DFT results

compound & case & theory & remark & result \\
\hline
an O vacancy with added NH near the interface of SiO2 on the polar faces of 4H-SiC & 0.7 Å into the amorphous SiO2 from interface 2, the C face, (000-1), of 4H-SiC against SiO2 & hybrid DFT (HSE06) & one site in one model; not checked against measurements & passivation reaction energy (negative if exothermic) exchanging atoms with N2 molecules and H2 molecules (Fermi level at mid-gap of 4H-SiC) -1.43 eV; passivation reaction energy (negative if exothermic) from NH3, releasing H2 (Fermi level at mid-gap of 4H-SiC) -0.32 eV \\
Si dangling bond back-bonded to three Si atoms, plus added NH$_{2}$, near the Al$_{2}$O$_{3}$/Si(001) interface & 0.9 Å below the upper Al$_{2}$O$_{3}$/Si(001) interface (interface 1), in the Si & HISS & one site in one model; the site was built around H, so may be tight; a lower structure may be missing; the passivant also bonds to other atoms; its depth differs with its charge; not checked against measurements & E$_{pass}$ with N$_{2}$ and H$_{2}$ molecules, E$_{F}$ at midgap of Si, negative means exothermic -2.45 eV; energy of the passivation reaction consuming NH$_{3}$ and liberating 1/2 H$_{2}$, for a Fermi level in the middle of the Si gap (negative values exothermic) -1.22 eV \\
O vacancy with added NH near the interface of amorphous SiO$_{2}$ on amorphous InGaZnO$_{4}$ & distance from interface 2 into the amorphous InGaZnO$_{4}$: 0.7 Å & DFT (r2SCAN) & one site in one model; a lower structure may be missing; not checked against measurements & defect passivation energy versus isolated N$_{2}$ and H$_{2}$ molecules, negative if exothermic, E$_{F}$ at mid-gap of amorphous InGaZnO$_{4}$ 0.66 eV; passivation reaction energy using NH$_{3}$ as the source and giving off H$_{2}$ (negative for exothermic), with E$_{F}$ at mid-gap of amorphous InGaZnO$_{4}$ 1.65 eV \\
O vacancy with added NH near the interface of amorphous Al$_{2}$O$_{3}$ on amorphous InGaZnO$_{4}$ & distance from interface 2 into the amorphous Al$_{2}$O$_{3}$: 0.4 Å & hybrid DFT (HSE06) & one site in one model; includes a wider rearrangement of the stack; a lower state of another sort isn't counted; an unsure charge correction; a lower structure may be missing; the passivant doesn't stay bonded at the defect; not checked against measurements & defect passivation energy versus isolated N$_{2}$ and H$_{2}$ molecules, negative if exothermic, E$_{F}$ at mid-gap of amorphous InGaZnO$_{4}$ -0.76 eV; passivation reaction energy using NH$_{3}$ as the source and giving off H$_{2}$ (negative for exothermic), with E$_{F}$ at mid-gap of amorphous InGaZnO$_{4}$ 0.35 eV \\
SiO$_{2}$ on Si$_{0.75}$Ge$_{0.25}$(110) pseudomorphic to Si & Si dangling bond (backed by three Si, a centre of the Pb family) with added NH2 near the interface, 0.8 Å deep in Si$_{0.75}$Ge$_{0.25}$, measured from interface 2 & hybrid DFT (HSE06) & one site in one model; the site was built around H, so may be tight; a lower structure may be missing; its depth differs with its charge; not checked against measurements & passivation reaction energy (negative if exothermic) exchanging atoms with N$_{2}$ molecules and H$_{2}$ molecules at a Fermi level at mid-gap of Si$_{0.75}$Ge$_{0.25}$ -1.76 eV; reaction energy for defect + NH$_{3}$ → passivated defect + 1/2 H$_{2}$ (negative if exothermic), Fermi level at midgap of Si$_{0.75}$Ge$_{0.25}$ -0.64 eV \\
O vacancy with added NH near the interface of HfO2/SiO2 on Si(001) (model 2) & 0.0 Å below the upper SiO$_{2}$/Si(001) interface (interface 1), in the Si & HISS & one site in one model; not checked against measurements & E$_{pass}$ with N$_{2}$ and H$_{2}$ molecules, E$_{F}$ at midgap of Si, negative means exothermic -2.40 eV; reaction energy for defect + NH$_{3}$ → passivated defect + H$_{2}$ (negative if exothermic), Fermi level at midgap of Si -1.17 eV \\
O vacancy with added NH near the interface of SiO2 on Si0.5Ge0.5(001) strained to Si & 0.3 Å deep in Si$_{0.5}$Ge$_{0.5}$, measured from interface 1 & hybrid DFT (HSE06) & one site in one model; not checked against measurements & passivation reaction energy (negative if exothermic) exchanging atoms with N$_{2}$ molecules and H$_{2}$ molecules at a Fermi level at mid-gap of Si$_{0.5}$Ge$_{0.5}$ -2.62 eV; passivation reaction energy (negative if exothermic) from NH3, releasing H2 (Fermi level at mid-gap of Si0.5Ge0.5) -1.51 eV \\